At the DFT-PBEsol level, Al2BP3 (P3m1) (-1.6% biaxial strain in the (0001) plane) shows a lowest optical-branch frequency at the BZ center (negative for an imaginary mode) of 86.00 cm-1, a directionally averaged lattice thermal conductivity κ_L at 300 K of 36.69 W/(m·K), a lattice thermal conductivity perpendicular to the c axis at 300 K of 37.96 W/(m·K), a lattice contribution to the c-axis thermal conductivity at 300 K of 34.17 W/(m·K) and an average lattice thermal conductivity of the isotopically pure crystal at 300 K of 36.90 W/(m·K).